DFT results

SrRuAl11 (space group C2/m) by DFT (r2SCAN) → C11 173 GPa, C12 53.7 GPa, C13 58.1 GPa, C22 181 GPa, C23 62.0 GPa, C33 111 GPa
Pt2In2O7 (space group Fd-3m) by DFT (r2SCAN) → shear elastic modulus 110 GPa, E-modulus 283 GPa, Poisson's ratio σ 0.29, ρ_calc 9.74 g/cm3, bulk modulus 222 GPa, universal anisotropy 0.01
Pd6Sb2As (space group P-62m) by DFT (r2SCAN) → electron occupation of the 4s subshell per arsenic atom 1.7, band center ε_4s − EF of occupied As states -11.93 eV, electron occupation of the 4p subshell per arsenic atom 3.5, band center ε_4p − EF of occupied As states -4.88 eV
Y2SiO4Se (space group Pbcm) by r²SCAN with spin–orbit coupling → spin-splitting energy ΔE (VB) 0.00 meV, k-linear spin-splitting coefficient of the valence band 0.00 eV Å, conduction-electron spin splitting 0.00 meV, conduction-band spin-splitting coefficient α 0.00 eV Å
YMg3Zn8 (space group P3m1) by DFT (r2SCAN) → ε2^inter(3 eV) 15, ε2^inter(5 eV) 3.2
U3Fe2Si7 (space group Cmmm) by DFT (r2SCAN) → electric field gradient Vzz at Fe -2.35 ×10²¹ V/m², Fe quadrupolar asymmetry parameter ηQ 0.28
LaAg2Sn (space group Fm-3m) by DFT (r2SCAN) → intensity reflection coefficient at 450 nm 49 %, intensity reflection coefficient at 550 nm 53 %, intensity reflection coefficient at 633 nm 60 %, intensity reflection coefficient at 650 nm 61 %
Na4Pa3NpN8 (space group R-3m) by DFT (r2SCAN) → electron density-of-states effective mass 6.3 m_e, effective conduction band density of states (300 K) 4e+20 cm⁻³, ΔE to next CB (same spin) 0.03 eV, ΔE from CBM to opposite-spin CBM 0.48 eV, hole effective mass 4.7 m_e, effective hole mass for density of states calculations 2.6 m_e